DFT results

With r2SCAN+rVV10, we obtain for Ir₃MnO₈ (R3̄m) (remark: doubtful) a N(E) within ~0.4 eV of EF of 0.559 states/eV per atom and a highest spin magnetic moment among all atomic sites of 3.176 Bohr magnetons.